Calculated properties

MoZrO5 (P4/nmm) was studied in r2SCAN+rVV10 (remark: without LO-TO splitting), where its ω_max(Γ) equals 1025 cm-1.
Within r2SCAN meta-GGA, SnZrO4 (Pmmm) is found to have an electronic contribution to the dielectric constant from r2SCAN of 4.38.
Within r2SCAN, at 300 K with vibrations, CaHgO2 (R-3m) is found to have an equilibrium volume at room temperature (r2SCAN + phonons) of 17.45 Å3/atom.
Within r2SCAN+rVV10, Ba4Al4Si3As (P-6m2) is found to have a heat of formation of -0.6 eV/atom.
V3NbO10 (P4) (temperature: 300) was studied in r2SCAN+U, where its r²SCAN+U Boltzmann transport lattice thermal conductivity κ_lat along [001] at room temperature equals 1.88 W/m-K.
Within r2SCAN meta-GGA, AlSc6B10S2 (P-6m2) is found to have an atomic volume of 11 Å3/atom.
Al3CaNOF12 (R3m) was studied in the Bethe-Salpeter equation for an X-ray absorption spectrum (on r2SCAN's bands), where its X-ray absorption cross section at the first maximum of the oxygen K edge from the Bethe–Salpeter equation equals 10.03 Mb.
VZr4Si3 (I4/mcm) was studied in r2SCAN meta-GGA, where its atomic volume equals 18 Å3/atom.